## vanadium on W's site beside a vacancy of Se in free-standing monolayer 2H-WSe2
dielectric-dependent range-separated hybrid r2SCAN results
remark: such values missed their lab check
trap level E_t − E_v (+/0): 0.14 eV
trap depth E_c − E_t (+/0): 2.44 eV
defect level ε(+1/0) with respect to the vacuum level: -5.63 eV
trap level E_t − E_v (0/−): 0.88 eV
trap depth E_c − E_t (0/−): 1.70 eV
defect level ε(0/-1) with respect to the vacuum level: -4.89 eV

## a shorted capacitor of wurtzite Al0.67Sc0.33N (0001) between SrO-ended SrNbO3(001) electrodes, 8 cation planes thick, ordered alloy with zigzag chains of the rarer cation, cubic perovskite SrNbO3 strained to fit the film, abrupt single-domain model
PBEsol on r2SCAN+rVV10 geometries results
remark: the same calculation in HSE06 missed its lab check; an electrode reconstructed; carriers spilled into the film in r2SCAN+rVV10, so barriers and fields reflect a pinned band edge, not the interface
electron injection barrier at the electrode from which the polarization points away: 1.13 eV
φ_Bn at the interface where P points from the film into the electrode: -0.96 eV
hole injection barrier at the electrode from which the polarization points away: 0.80 eV
hole Schottky barrier height with polarization pointing toward the interface: 2.88 eV

## scission of surface-bound Co(CH₂CHCH₂)(CO) into surface-bound Co(CO) and CH₂CHCH₂ on the Al/Co termination of CoAl(110)
RPBE//rev-vdW-DF2 results
remark: a structure isn't fully relaxed
activation barrier relative to the adsorbed reactant: 0.52 eV

## Si(100)-(2×1), with one H on each dimer atom, reaction aniline → NHPh* + H* (by N-H scission, opening one of the surface's Si-Si bonds), 1.18 nm² cell
ωB97M-V//r2SCAN+rVV10 results
remark: not checked against measurements
reaction energy from the separated reactants to the adsorbed products: -0.77 eV

## an extra Mo atom in hydrogenated amorphous silicon carbonitride (SiCN:H) with 39% H, charge +1, mean over cells
DFT-r2SCAN results
remark: not checked against measurements; the glass is a bond-switching model; an electronic state is unsure; a saddle is unconfirmed; a lower path may be missing
E_m (10 Å, from lowest-energy site): 2.78 eV

## a-InGaZnO (In:Ga:Zn = 1:3:6), O atom (neighbours Ga at 1.90 Å (which has 4 O), Zn at 1.92 Å (4 O), Zn at 2.03 Å (4 O), Zn at 2.09 Å (5 O)), defect-free, quenched sample 3, 1 eV broadening, energy scale calibrated to ZnO's measured peak
LAK with a full core hole on r2SCAN geometries results
remark: such values missed their lab check; a learned potential made the glass
O K-edge absorption threshold (taken at a cross-section of 0.25 Mb): 532.18 eV
centroid energy of the O K-edge absorption spectrum between 528 and 548 eV: 538.67 eV
energy of the 1st of 3 peaks in the oxygen K-edge X-ray absorption spectrum: 534.2 eV
photon energy of O K-edge absorption peak 2 of 3: 537.4 eV
energy of the 3rd of 3 peaks in the O K-edge XAS spectrum: 539.7 eV

## reaction Ta(HI)N* → TaN* + HI* on N-terminated ε-TaN(10-11)
r2SCAN+rVV10//rev-vdW-DF2 results
remark: the same calculation in rev-vdW-DF2 missed its lab check; the saddle is mainly another motion than the bond's breaking; further bonds break past the saddle
activation barrier relative to the adsorbed reactant: 0.52 eV

## dissociation of adsorbed SiH₂Cl₂ into adsorbed SiHCl₂ and H on the Co/Si-terminated CoSi(100) surface
harmonic transition-state theory on RPBE//rev-vdW-DF2 results
remark: it probably has a faster way to split
log10 of the forward rate coefficient in s⁻¹ at 200 °C: 10.4
log10 of the forward rate coefficient in s⁻¹ at 300 °C: 10.9
log10 of the forward rate coefficient in s⁻¹ at 400 °C: 11.3
300 °C reverse rate constant per site at unit coverages, log10(k/s⁻¹): 10.9
log10 of the reaction probability per incident gas molecule at 300 °C: -0.3